First-principles data

F4O2Rb2W (C2/m) by DFT-HSE06 => heat of formation -2.58 eV atom⁻¹
HfCu5Al4 (P4/mmm) by DFT (LDA) => density of electronic states g(E) within roughly 0.2 eV on either side of the Fermi level 0.364 states/eV per atom
Ir4NbV3 (I4/mmm) by SevenNet-0 (machine-learned potential) => volume 14.6 Å³/atom
ZrV2C2 (Immm), on the lattice of TiV2C2 by DFT-PBEsol => frequency of the lowest Γ-point optical mode (negative values denote imaginary frequencies) 195.2 cm-1